Crystal & Space group & experimental value & Functional & Remark & ΔEf [eV per atom] \\
\hline
Cs₂BaMg₂S₄ & C2/m & - & DFT-LDA & - & -1.62 \\
Zr₂Se & P3̄m1 & - & mBEEF & - & -0.87 \\
ordered Mg₀.₂Zn₀.₈O & R3m & - & r2SCAN meta-GGA & - & -1.87 \\
Ba₃SrTa₂Se₉ & P3̄m1 & - & MACE-MPA-0 (machine-learned potential) & - & -1.33 \\
SnGePb & P3m1 & - & PET-OMat-S (machine-learned potential) & - & 0.20 \\
Ca₂AgIn & P4/mmm & - & DFT-LDA & doubtful: it includes the strain energy of another functional's geometry & -0.41 \\
In₃B₄P₄As₃ & R3m & - & r2SCAN meta-GGA & - & 0.07 \\
CsLiSeO₄ & F4̄3m & - & GGA-PBEsol & - & -1.50 \\
MnCuP₄ & P2/m & - & r2SCAN+rVV10 & doubtful: it includes the strain energy of another functional's geometry & -0.20 \\
InAl₄AsSb₄ & R3m & - & HSE06 hybrid DFT & - & -0.31 \\
FeNi₃B₂ & Fmm2 & - & optB88-vdW & not the ground state; doubtful: it includes the strain energy of another functional's geometry & -0.25 \\
La₅LuIn₂N₂ & I4/mmm & - & SCAN+rVV10 & - & -1.11 \\
Rh₂Pd₃ & I4/mmm & - & SOGGA & - & 0.09 \\
Ca₆Mg₂N & Fm3̄m & - & GGA-PBEsol & - & -0.34 \\
Li₆YLuBi₄ & C2/m & - & PET-OMAD-S (machine-learned potential) & - & -0.66 \\
ordered Zr₀.₅Ti₁.₅Pd & Amm2 & - & r2SCAN meta-GGA & - & -0.45 \\
Cs₂CaI₃Cl & Immm & - & GGA-PBEsol & - & -1.91 \\
Ge₃Si₄ & R3̄m & - & PET-MAD-S 1.6 (machine-learned potential) & - & 0.01 \\
CaNiPdSi2 & I-4m2 & - & MS-B86bl & - & -0.64 \\
KLi₂BN₂ & I4/mmm & - & r2SCAN+D3(BJ) & doubtful: it includes the strain energy of another functional's geometry & -0.90 \\
AgInSO₅ & C2/c & - & r2SCAN meta-GGA & - & -1.33 \\
Zr₃C₂ & R3̄m & - & MACE-MPA-0 (machine-learned potential) & - & -0.76 \\
LaTaNbRu₃ & I4/mmm & - & r2SCAN+SOC & - & -0.33 \\
Mg₄Ag₃In & P4/mmm & - & DFT-LDA & doubtful: it includes the strain energy of another functional's geometry & -0.22 \\
CsAuO2 & Cmcm & - & GGA-PBEsol & - & -0.86 \\
ordered Cs₁.₅Li₁.₅P & R3̄m & - & DFT-LDA & - & -0.50 \\
LiN₃ & C2/m & formation enthalpy = 10.8 kJ/mol (298 K) & DFT-LDA & - & -0.51 \\
Zn4S2SeTe & Pm & - & GGA-PBEsol & - & -0.64 \\
Cd5OSe4 & I-4m2 & - & r2SCAN meta-GGA & - & -0.80 \\
KSO4 & P-1 & formation enthalpy = -1916.1 kJ/mol for K2S2O8, or -1.6549 eV/atom (298 K) & rSCAN & doubtful: it includes the strain energy of another functional's geometry & -1.57 \\
ZnTiPt₆ & P4/mmm & - & r2SCAN-L & - & -0.64 \\
InGaAl₂N₄ & Pmm2 & - & GGA-PBEsol & - & -0.83 \\